DFT results

Ir2 Mn1 Ru1 [I4/mmm] by r²SCAN => product of resistivity and electron mean free path along the least favourable axis 25.1 ×10⁻¹⁶ Ω m²